Simulation summary

SrSO4 in P21/c / r²SCAN shifted to the HSE06 gap / photon energy hν at the 1 per micron onset of direct absorption 9.10 eV / theoretical E_onset − Eg 1.08 eV / photon energy hν at the 10 per micron onset of direct absorption 9.26 eV / absorption coefficient at 589 nm from direct transitions 0.00 per μm / ideal solar cell efficiency η (thickness L = 0.5 μm, direct absorption) 0.0 %
CoMnCr2O6 in R3 / r²SCAN+U / Mn–O nearest-neighbor distance 1.91 Å / Cr–O nearest-neighbor distance 1.96 Å / Co–O nearest-neighbor distance 1.99 Å
Ba2V5O8(PO4)4 in Cm / r²SCAN+U / electron effective mass along [001] 1.3 m0
La3Pt2Cu2Si4 in Immm / r2SCAN / stiffness matrix element C11 183 GPa / stiffness matrix element C12 46.4 GPa / stiffness matrix element C13 81.5 GPa / stiffness matrix element C22 155 GPa / stiffness matrix element C23 89.5 GPa / stiffness matrix element C33 183 GPa
BaSrCa2Au in P4/mmm / r2SCAN / Ba 5p orbital occupancy per atom 6.0 / occupied Ba 5p band center relative to the Fermi level -14.30 eV / Au 5d orbital occupancy per atom 9.8 / occupied Au 5d band center relative to the Fermi level -5.07 eV
Sr3AgBi3 in C2/m / r²SCAN+rVV10 / Ag–Bi nearest-neighbor distance 2.87 Å / Bi–Bi nearest-neighbor distance 3.21 Å / Sr–Bi nearest-neighbor distance 3.31 Å / Sr–Ag nearest-neighbor distance 3.32 Å
Mg2Rh in Cmcm / r2SCAN / absorption cross section per unit volume of a small sphere in water from 400 to 700 nm 21 μm²/μm³ / absorption cross section per unit volume of a small sphere in water from 700 to 1350 nm 4.7 μm²/μm³
YPdCu4 in F-43m / r2SCAN / N(EF) 0.65 per eV per atom
β-ZrI2 / r²SCAN+rVV10 / Pugh's ratio B/G 1.73 / speed of sound (longitudinal) 2.83 km s⁻¹ / speed of sound (transverse waves) 1.62 km s⁻¹ / average speed of sound 1.80 km s⁻¹ / ΘD 169 K / minimum lattice contribution to the thermal conductivity 0.33 W/m-K
ordered Hf0.75Ti0.25As in P3m1 / r2SCAN / ħω_p (intraband, unscreened) 2.77 eV / lowest principal unscreened plasma frequency 2.01 eV / energy of the lowest plasmon mode 19.24 eV / −ε′/ε″ (633 nm) 0.12 / solar absorptance αs (opaque) 46 % / luminous transmittance of a 10 nm thick film 33 %
Li3PaTe4 in P2/c / r²SCAN+rVV10 / volume per atom 27.3 Å3/atom
Hf6AuSb2 in P-62m / r2SCAN / zz component of the Sb electric-field-gradient tensor in its principal axis system 1.69 ×10²¹ V/m² / asymmetry parameter of the electric field gradient at Sb 0.00 / size of the Sb NMR quadrupolar coupling CQ 22.2 MHz / frequency of the uppermost Sb NQR line 6.65 MHz